Calculated properties

* HfTiVTe6 (P3m1), -1.6% biaxial strain in the (0001) plane: r²SCAN+D3(BJ) a 3.766 angstrom, c 19.86 angstrom, calculated density 7.100 g/cm³, mean nearest-neighbour distance 2.775 angstrom, distance from tellurium to the closest atom in its first coordination shell 2.721 angstrom, longest Te–neighbour distance in the first coordination sphere 2.844 angstrom
* GaMnRhRu (R3m): PBEsol a 4.203 angstrom, c 10.29 angstrom, calculated density 10.40 g/cm³, mean nearest-neighbour distance 2.564 angstrom, distance from ruthenium to the closest atom in its first coordination shell 2.557 angstrom, longest Ru–neighbour distance in the first coordination sphere 2.580 angstrom